Calculated properties

With HSEsol, we obtain for CdMg2O4Zn (11-20) (P3m1) (film 6.7 angstroms in thickness) an EA of 3.51 eV.
Calculations on the (001) surface of Tl2CO3 (C2/m) (12.8 Å film) with r²SCAN+rVV10 yield an EA of 2.72 eV.
With HISS, we obtain for the (100) surface of BeCN2 (I-4m2) (5.9 Å film) an EA of 1.18 eV.
With LDA+U, we obtain for a freestanding sheet of MgO6Sn4Zn (remark: doubtful) an EA of 2.97 eV.
With HSE06 hybrid DFT, we obtain for AgCuIn2Se4 (100) (I-42m) (film 5.9 angstroms in thickness) an EA of 4.75 eV.
With HSE06 hybrid DFT, we obtain for sulfur replacing chlorine in a sheet of ClLiO2 (site fraction 1/8) (remark: doubtful) an EA of 2.30 eV.
Calculations on H4PdRb2 (100) (P4_2/mnm) (film 14.5 angstroms in thickness) with HSE06 hybrid DFT yield an EA of 1.12 eV.
Calculations on ordered Mg0.2Cd0.8S (11-20) (R3m) (film 4.1 angstroms in thickness) with DFT (PBEsol) yield an EA of 3.80 eV.
Calculations on the (101) surface of BaSr2Sc2O6 (I4/mmm) (8.0 Å film) with HSEsol yield an EA of 1.21 eV.
With r2SCAN meta-GGA, we obtain for the (001) surface of CdZrF6 (Fm-3m) (12.7 Å film) an EA of 3.77 eV.
With DFT (PBEsol), we obtain for the (010) surface of HgZn4SeTe4 (Cm) (8.6 Å film) an EA of 3.71 eV.
With r²SCAN+SOC, we obtain for a freestanding sheet of Mo4S8Se2Ti (remark: doubtful) an EA of 5.80 eV.
Calculations on a freestanding sheet of AlCrSe3 (P2_1/m) (1 monolayer) with TASK yield an EA of 5.11 eV.
With MS-PBEl, we obtain for the (11-20) surface of CaPdSeO6 (P312) (7.5 Å film) an EA of 5.49 eV.
With HSE06 hybrid DFT, we obtain for BrEu2P (11-20) (R-3m) (film 4.2 angstroms in thickness) an EA of 1.96 eV.
With sX-LDA, we obtain for AgCuS (100) (Pnma) (film 15.9 angstroms in thickness) an EA of 3.14 eV.